DFT results

PET-OMat-S (machine-learned potential) run on TiVO4 (Pmn2_1) finished: V/N = 17 Å³/atom